{"formula": "aqueous [SeO2(OH)]⁻", "case": "trigonal pyramidal, singlet", "xc": "B3LYP-D4/C-PCM with 12 explicit outer waters", "mean bond length from Se to oxo [Å]": 1.684, "mean bond length from Se to hydroxide [Å]": 1.835, "mean number of hydrogen bonds donated to the outer waters": 1, "mean number of hydrogen bonds accepted from the outer waters": 6.3}